Calculated properties

BaTi3Bi4 [Fmmm] by r2SCAN+rVV10 -> electronic density of states at the Fermi level N(E_F) 0.34 per eV per atom
TiTaCr [Imma] by r²SCAN -> unscreened Drude plasma energy 3.46 eV, smallest eigenvalue of the unscreened plasma frequency tensor 2.82 eV, energy of the lowest-lying plasmon 10.32 eV, −ε_1/ε_2 at 633 nm 0.12, solar absorptance α_s (opaque) 39 %, visible light transmittance of a 10 nm film 16 %
Sc3GeS2 [Immm] by r²SCAN -> B_0 94 GPa
CaPt2AuO6 [Cmmm] by r²SCAN -> real part of the relative permittivity at 633 nm 8.1, absorptive part ε_2 of the complex permittivity for 633 nm light 2.7